crystal & symmetry & theory & shear modulus [GPa] & E [GPa] \\
\hline
Pd$_6$KSe$_2$ & No. 123 & r²SCAN & 22 & 60 \\
BiZr$_2$Sc & No. 131 & r²SCAN & 25 & 69 \\
V2AgN & P63/mmc & r²SCAN & 87 & 219 \\
In3Se4 & R-3m & r²SCAN & 15 & 39 \\
defect chalcopyrite Al$_2$ZnTe$_4$ & - & r²SCAN+rVV10 & 23 & 56 \\
U$_2$Na$_2$O$_7$ & No. 12 & r²SCAN & 39 & 98 \\
Fe3Pd4Cu & P4/mmm & r²SCAN & 65 & 174 \\
Tl3IrCl6 & P21/c & r²SCAN+rVV10 & 7 & 19 \\
Cu$_3$AsTe$_4$ & No. 121 & r²SCAN+rVV10 & 22 & 59 \\
FeTi$_2$O$_{10}$P$_2$ & No. 14 & r²SCAN+U & 47 & 122 \\
SnTaS2 & P63/mmc & GGA-PBEsol & 31 & 83 \\
ZrSc$_2$N$_2$ & No. 71 & r²SCAN & 108 & 266 \\
Nb$_3$N$_2$ & No. 167 & r²SCAN+rVV10 & 133 & 345 \\
SnCoTh & No. 189 & r²SCAN & 52 & 136 \\
SrPdTeO6 & P312 & r²SCAN+rVV10 & 49 & 128 \\
GaPdLu & No. 62 & r²SCAN & 32 & 87 \\